Calculated properties

Q: What does DFT (PBEsol) give for the (110) surface of La4YAu5 (P4/mmm) (10.4 Å film)?
A: The vacuum work function is 2.98 eV.

Task: estimate the DFT (PBEsol) result for ruthenium at the iridium position (Ru_Ir) in AlIrV6 (Pm-3, cubic) (1 in 4).
Answer: energy of substitution 0.90 eV

Q: What does DFT (PBEsol) give for a neutral H interstitial in Ba2AuP (R-3m) (28-atom cell, from the pure elements) (remark: doubtful)?
A: The formation energy E_f is -0.31 eV.

Q: What does BEEF-vdW give for the (001) surface of Ti5Ru6As (Immm) (12.9 Å film)?
A: The theoretical band gap is 0.00 eV.

Task: estimate the Stillinger-Weber (force field) result for Hg2Cd3Zn5Se2Te8 (Pm, monoclinic).
Answer: incompressibility 51 GPa

Task: estimate the DFT (PBEsol) result for IrV2Te6 (C2/m, monoclinic).
Answer: longitudinal acoustic velocity (polycrystalline average) 3.973 km s⁻¹, polycrystalline shear wave velocity 2.295 km s⁻¹ and Debye temperature derived from elastic moduli 264.8 K

Q: What does hybrid DFT (HSE06) give for Ni2TbB2C(100) surface (I4/mmm, tetragonal) (3.5 Å film)?
A: The magnetization M is 0.99 μB per atom.

Q: What does r2SCAN+SOC give for Li substituting for Ag in PdAu4Ag4 (I4/mmm) (1 in 12) (remark: doubtful: it includes the strain energy of another functional's geometry)?
A: The energy of substitution is -0.93 eV.